DFT results

1. AuGeAs₂ (space group No. 122): HSE06 hybrid DFT calculated Eg^SOC 0.00 eV
2. Rb2USb3O12 (space group R-3m): r2SCAN meta-GGA calculated Eg^SOC 0.00 eV
3. FeCuSb (space group C2/m): r2SCAN meta-GGA calculated Eg^SOC 0.00 eV
4. RhTi2Te4 (space group C2/m): r2SCAN meta-GGA calculated Eg^SOC 0.00 eV